GaPt₄Mn₂Sc [Cmmm, No. 65]
functional: PBE
formation energy: -0.7 eV per atom

Mn₂TiO₆H₂ [C2/m, No. 12]
functional: r²SCAN+U
net magnetic moment: 0.0 μB per atom

SnHf₄B₂Te [P6̄m2, No. 187]
functional: r2SCAN
volume: 19 Å³ per atom

Lu2CdTiO6 [Pm]
functional: HSE06
calculated band gap: 4.3 eV

rhombohedral AlLaO₃
functional: r²SCANh
calculated band gap: 5.2 eV
observed: band gap 5.6 eV (perovskite)

TbRbS₂ [I4/mcm, No. 140]
functional: HSE06
remark: 4f levels left out
calculated least direct gap: 3.42 eV

ReLa₂O₆ [P2₁/c, No. 14]
functional: r2SCAN
formation energy: -2.9 eV per atom

TlMgGaO4 [R3m]
functional: r2SCAN
formation energy: -1.9 eV per atom

BiRbClF₆ [Cm, No. 8], start: HSE06
functional: derived from G₀W₀@HSE06
widening of HSE06's gap by G0W0: 3.39 eV

Ac₂O₂Se [P3̄m1, No. 164]
functional: PBE
formation energy: -3.0 eV per atom

GdCo2Ni4Si4 [C2/m]
functional: r2SCAN
shear modulus: 76 GPa
Young's modulus: 198 GPa

Rh₄Co₃Li [P6̄m2, No. 187]
functional: r2SCAN
volume: 13 Å³ per atom

TiK₄Se₄ [I4̄, No. 82]
functional: PBE
formation energy: -1.2 eV per atom

Rh₂CeB₂C [I4/mmm, No. 139]
functional: PBE
net magnetic moment: 0.0 μB per atom

SF4 [I-43m]
functional: r²SCAN+D4
net magnetic moment: 0.0 μB per atom

Ti₂Na₂O₅ [Fdd2, No. 43]
functional: r²SCAN+U
formation energy: -2.8 eV per atom
observed: Ti2Na2O5 (phase not stated): formation enthalpy -2539.7 kJ/mol (298 K)